Computed values

Within r2SCAN on r2SCAN+rVV10 geometries, a Pbcn Hf0.5Zr0.5O2 (111) slab in vacuum (5 cation layers) (indexed on a 4.9 × 5.7 × 5.2 Å cell, Hf and Zr in alternate planes, at -1.5% biaxial strain, bare) (remark: not checked against measurements; it may have no barrier to the lower form; only metastable) is found to have a surface energy (mean of both faces, relative to the equally strained crystal) of 1.46 J/m2, a total energy referenced to the zero-strain bulk monoclinic phase (space group P21/c) of 557.2 meV per cation and a vacuum level difference between the polar faces (positive minus negative) of 0.11 eV.
Within one-shot HSE06 on r2SCAN+rVV10 orbitals and geometries, a vacuum-separated HfO2 (112) slab containing 8 cation planes and constructed from the tetragonal structure (space group P42/nmc) (indexed on a 3.6 × 3.6 × 5.2 Å cell, with 1 × (O replaced by NH) on each face per 36 Å² cell) (remark: not checked against measurements; it may have no barrier to the lower form; only metastable) is found to have a surface energy (mean of both faces, relative to the crystal and free NH3 and H2O at 0 K) of 1.96 J/m2 and an energy with respect to the bulk monoclinic (P21/c) phase and isolated NH3 and H2O molecules at 0 K of 711.7 meV per cation.